r2SCAN+U predicts that ZnCrO3 in C2/c has a theoretical min. direct gap of 0.28 eV.

HSE gives YScTeO6 in P-31c a theoretical min. direct gap of 5.35 eV, a theoretical band gap with SOC of 5.36 eV and a theoretical minimum direct band gap with spin-orbit coupling of 5.36 eV.

HSE gives NaCaAlH6 in F-43m, no. 216 a theoretical min. direct gap of 3.21 eV and a theoretical band gap with SOC of 3.21 eV.

HSE gives CaYBiSe4 in P2/m, no. 10 a theoretical min. direct gap of 2.01 eV, a theoretical band gap with SOC of 1.63 eV and a theoretical minimum direct band gap with spin-orbit coupling of 1.95 eV.

HSE gives FeSnWO6 in C2/c, no. 15 a theoretical min. direct gap of 1.91 eV and a theoretical band gap with SOC of 1.84 eV.

HSE predicts that Na2AmCl6 in P42/mnm, no. 136 has a theoretical min. direct gap of 1.90 eV.

HSE predicts that AcS2 in P21/c has a theoretical min. direct gap of 2.24 eV, a theoretical band gap with SOC of 1.72 eV and a theoretical minimum direct band gap with spin-orbit coupling of 2.22 eV.

HSE gives Li6Gd2UN6 in P-31m, no. 162 a theoretical min. direct gap of 2.56 eV and a theoretical band gap with SOC of 2.30 eV.

HSE predicts that Ag6CuF8 in C2/m, no. 12 has a theoretical min. direct gap of 2.13 eV.

HSE gives SrO2 in C2/c a theoretical min. direct gap of 5.49 eV and a theoretical band gap with SOC of 5.10 eV.

r2SCAN+rVV10 predicts that Mg2CdSnCl8 in P2/m, no. 10 has a theoretical min. direct gap of 3.67 eV and a theoretical band gap with SOC of 3.12 eV.

r²SCAN gives BaTiP2S8 in P-3, no. 147 a theoretical min. direct gap of 1.09 eV.